First-principles data

Crystal  Symmetry  Theory  Result
LaYMg  I4mm, tetragonal  DFT-r2SCAN  interband ε2 (3 eV) 8.8; interband ε2 (5 eV) 3.4
NbCuAl  I4mm, tetragonal  DFT-r2SCAN  mean Bader charge (Nb) 0.42 e; mean Bader charge (Cu) -1.20 e; mean Bader charge (Al) 0.78 e
La2Sc2Si2C  I4/mmm, tetragonal  DFT-r2SCAN  absorption of a small sphere in water (400 to 700 nm) 16 μm²/μm³; absorption of a small sphere in water (700 to 1350 nm) 4.6 μm²/μm³
LaYIn2Se4  P2/m, monoclinic  r2SCAN+rVV10  electrons per atom (filled shells, La 5d) 1.8; electrons per atom (filled shells, La 4f) 0.2; band centre from the valence band top (filled shells, La 4f) -2.27 eV; electrons per atom (filled shells, Y 4d) 1.7; electrons per atom (filled shells, In 5s) 1.9; band centre from the valence band top (filled shells, In 5s) -3.59 eV